First-principles data

## In4Al3P4As3 in Cm, Ge substituting for P (site 3 of 4), 1 in 12
DFT-PBEsol results
substitutional energy: 1.65 eV